Q: What does r2SCAN meta-GGA give for LaPdAs [P6_3/mmc, no. 194]?
A: The formation energy per atom is -1.4 eV atom⁻¹.

Q: What does r2SCAN meta-GGA give for Co2Pd [I4/mmm, no. 139]?
A: The formation energy per atom is 0.1 eV atom⁻¹.

Task: estimate the r2SCAN meta-GGA result for Mo8Ga41 [R-3, no. 148].
Answer: formation energy per atom -0.1 eV atom⁻¹

Q: What does r2SCANh give for SrBiO3 [P21/c]?
A: The formation energy per atom is -2.0 eV atom⁻¹.